Calculated properties

Sn2Ni2ScLa(10-10) in P-3m1, #164 (15.3 Å film) was studied in HSE03, where its computed bandgap equals 0.00 eV.

GaIn3Se3S in R3m, #160 was studied in r2SCANh, where its computed widest DOS gap near the Fermi level EF equals 1.364 eV and its computed energy gap between occupied and unoccupied states equals 1.364 eV.

Within PBEsol, BaMg2 in P63/mmc is found to have a N(E) within ~0.4 eV of EF of 0.852 states/eV per atom.

The (10-10) surface of BaO in P63/mmc (11.7 Å film) was studied in HSE06, where its surface formation energy equals 0.46 J/m2.

Within SCAN+rVV10, a neutral interstitial F atom in RbSbTe2 in R-3m, #166 (28-atom cell, from the pure elements) (remark: doubtful: it includes the strain energy of another functional's geometry) is found to have a defect formation enthalpy ΔHf of -2.77 eV.

Within r2SCAN+rVV10, a neutral O vacancy (next to 2 Ge and 1 Si) in GeSiO4 in I4_1md, #109 (48-atom cell, from the pure elements) is found to have a defect formation enthalpy ΔHf of 5.53 eV.

MgGeNb2O8 in Cm, #8 was studied in PBEsol, where its cell parameter a equals 12.51 Å, its lattice parameter b equals 3.813 Å and its cell parameter along the c axis equals 6.584 Å.

Te substituting for Br (site 1 of 2) in Cs4HBr3 in Cmmm (5.56% Te) was studied in HSE06, where its cell parameter a equals 10.25 Å, its lattice parameter b equals 14.41 Å, its cell parameter along the c axis equals 5.061 Å, its average distance from the impurity site to the 6 nearest atoms equals 3.893 Å and its per-atom volume change ΔV/V0 equals 0.669 %.

Al2MgB6 in P6/mmm, #191 was studied in r²SCAN, where its cell parameter a equals 5.234 Å, its cell parameter along the c axis equals 3.285 Å, its theoretical density equals 3.049 g/cm³, its average nearest-neighbor distance ⟨dNN⟩ equals 1.948 Å and its minimum interatomic distance equals 1.725 Å.

GaAl3P2Sb2 in Pm, #6 was studied in r²SCAN, where its mean nearest-neighbour (NN) distance of gallium for a coordination number of 4 equals 2.497 Å and its mean nearest-neighbour (NN) distance of aluminum for a coordination number of 4 equals 2.535 Å.

Na substituting for Sn in Sn6SiO8 in I-4m2 (1 in 12) was studied in HSE06 (remark: doubtful), where its computed widest DOS gap near the Fermi level EF equals 1.481 eV, its net spin magnetic moment per cell equals 0.250 μ_B and its maximum local spin moment equals 0.023 μ_B.

NiRb2Br5(100) in I4mm, #107 (7.4 Å film) was studied in HISS, where its E_vac − E_CBM equals 6.09 eV.

A substitutional Bi impurity at the Cu site in orthorhombic CuLa2O4 (1 in 4) was studied in MACE-MPA-0 (machine-learned potential), where its substitutional energy equals 0.70 eV.

The (110) surface of TaNi2Al in Fm-3m (6.3 Å film) was studied in MGGAC, where its N(E) within ~0.2 eV of EF equals 0.863 states/eV per atom.

A substitutional Au impurity at the Ag site in AgPt4La in F-43m, #216 (1 in 4) was studied in r²SCAN, where its N(E) within ~0.4 eV of EF equals 0.543 states/eV per atom.

A neutral Sr vacancy in Mg4SrBa in F-43m, #216 (24-atom cell) was studied in HSE06, where its N(E) within ~0.4 eV of EF equals 0.749 states/eV per atom.

Within PBEsol, a neutral Cu-on-Si antisite in Cu2SiSe4 in I-42m, #121 (35-atom cell, from the pure elements) is found to have a defect formation enthalpy ΔHf of 1.86 eV.

Within HSE06, AlZn3Zr4(110) in P4/mmm, #123 (4.3 Å film) is found to have a computed bandgap of 0.00 eV.

RaPo in Fm-3m was studied in r2SCAN+SOC, where its directional harmonic mean hole mass ⟨1/mh*⟩⁻¹ equals 0.222 m_e.

InAg2MgF7 weberite was studied in HSE06, where its computed widest DOS gap near the Fermi level EF equals 3.438 eV and its computed energy gap between occupied and unoccupied states equals 3.438 eV.

Within PBEsol, a substitutional S impurity at the Te site in CrSc6Te2 in P-62m, #189 (1 in 6) is found to have a N(E) within ~0.4 eV of EF of 0.814 states/eV per atom.

Ru3W(100) in I4/mmm, #139 (7.6 Å film) was studied in optB88-vdW, where its computed bandgap equals 0.00 eV.

SrPdMnGe2 in I-4m2 was studied in r²SCAN, where its N(E) within ~0.2 eV of EF equals 0.384 states/eV per atom, its near-EF spin polarization equals 29.56 % and its maximum local spin moment equals 3.689 μ_B.

Ta2Nb3VN6 in P-6m2 was studied in MVS, where its N(E) within ~0.4 eV of EF equals 0.231 states/eV per atom.

Mn substituting for Fe in ScCoFeSi2 in I-4m2 (1 in 5) was studied in LDA (remark: doubtful: it includes the strain energy of another functional's geometry), where its substitutional energy equals 0.90 eV.

Within PBEsol, the (110) surface of MgHfIr2 in Fm-3m (4.5 Å film) (remark: doubtful) is found to have an E_vac − EF of 4.39 eV.

Within PET-OMat-S (machine-learned potential), a substitutional Mo impurity at the Hf site in TiZrHf2N4 in R-3m, #166 (1 in 8) is found to have a substitutional energy of 2.97 eV.

Ga2VNb3C2(11-20) in P3m1, #156 (4.6 Å film) was studied in PBEsol, where its computed bandgap equals 0.00 eV.

InCu5(10-10) in P-62m, #189 (4.0 Å film) was studied in SG4 (remark: doubtful: it includes the strain energy of another functional's geometry), where its surface formation energy equals 1.74 J/m2.

Within HSE06, AlGaIn2P2As2 in C2, #5 is found to have a computed bandgap of 1.76 eV.

Within HSE06, TaCsSBr4(100) in C2, #5 (5.6 Å film) is found to have an E_vac − E_CBM of 4.20 eV.

Within r²SCAN, a substitutional Mo impurity at the Cu site in Cu3AsS4 in P-43m, #215 (1 in 12) is found to have a substitutional energy of -0.06 eV.